First-principles data

polycrystalline Ag containing 1% Ca (grain size 200 nm, Σ5(100) twist boundaries) | Our DFT code (PBE) with saddles | activation energy for Ag diffusion at the annealed coverage 0.764 eV | energy change on segregation -0.495 eV
Ag with 0.6% Sn, 25 nm grains and Σ5(310) boundaries | VASP (PBEsol) with Borisov's relation | activation energy for Ag diffusion at the annealed coverage 0.335 eV | intragranular solute content X$_g$ 0.546 at% | energy change on segregation -0.178 eV